{"formula": "Hf(cyclo[CCHCHCHCH])Cp adsorbed on Hf/N-terminated HfN(100)", "xc": "rev-vdW-DF2", "shortest bond from adsorbate Hf to surface N [Å]": 2.13, "shortest bond from adsorbate Hf to surface Hf [Å]": 3.04, "shortest bond from adsorbate C to surface Hf [Å]": 2.35, "longest Hf-C bond length within the adsorbate [Å]": 2.54, "longest C-C bond length within the adsorbate [Å]": 1.46}